First-principles data

rSCAN run on cesium thallium magnesium chloride CsTlMg₂Cl₆ in P-6m2 (remark: doubtful: it includes the strain energy of another functional's geometry) finished: E_form = -2.0 eV per atom